DFT results

Crystal, Symmetry, System, Method, HSE06 ΔE_ads(O) [eV]
KTiW3Si8N16, Amm2, (100) surface, the study of adsorption in HSE06 (starting from r²SCAN's structures), 3.08